crystal	symmetry	system	method	remark	result
GaSb	F-43m	O_Sb at the Ga core of the 90° Shockley partial dislocation, Burgers vector 1/6⟨112⟩, line along ⟨110⟩, glide plane (111), core structure: glide set, with the double-period reconstruction, one defect per 17.3 Å of line	HSE06 on r2SCAN geometries	the same calculation in r2SCAN missed its lab check in Si; includes the potential of a charged line, which depends on the cell; an electronic state is unsure	binding energy to the dislocation (positive if they attract, Fermi level at mid-gap, charge +1 at the core and -1 in the bulk) 1.17 eV; binding energy to the dislocation (positive if they attract, charge +1) 1.17 eV; binding energy to the dislocation (positive if they attract, charge -1) 1.03 eV
Si	Fd-3m	substitutional Ir on the Si site at the 30° Shockley partial dislocation, Burgers vector 1/6⟨112⟩, line along ⟨110⟩, glide plane (111), core structure: glide set, with its core atoms paired along the line, one defect per 15.4 Å of line	HSE06 on r2SCAN geometries	the same calculation in r2SCAN missed its lab check	binding energy to the dislocation (positive if they attract, Fermi level 0.16 eV above the valence band) 0.09 eV; binding energy to the dislocation (positive if they attract, Fermi level 1.11 eV above the valence band) 1.01 eV